{"formula": "ScMg3Pd12", "sg": "P4/mmm, tetragonal", "xc": "DFT-r2SCAN", "volume per atom [Å³ per atom]": 15.3}
{"formula": "In3ZrCl7", "sg": "Cm, monoclinic", "xc": "r2SCAN+rVV10", "volume per atom [Å³ per atom]": 30.6}
{"formula": "Y2RhGa2", "sg": "C2/m, monoclinic", "xc": "DFT-r2SCAN", "volume per atom [Å³ per atom]": 21.1}
{"formula": "ZnGa2Al9", "sg": "P4/mmm", "xc": "DFT-r2SCAN", "volume per atom [Å³ per atom]": 15.9}